Simulation summary

formula & space group & functional & softest optical mode frequency at q = 0 (negative if unstable) [cm⁻¹] \\
\hline
Cu2Ir & Cmcm, No. 63 & MACE-MPA-0 (machine-learned potential) & 57.58 \\
Mg3CdN2O & P4/mmm & DFT (PBEsol) & 109.5 \\
Sc2SnN & P63/mmc, No. 194 & DFT (PBEsol) & 64.18 \\
FePt6Au & P4/mmm, No. 123 & MACE-MPA-0 (machine-learned potential) & 72.69 \\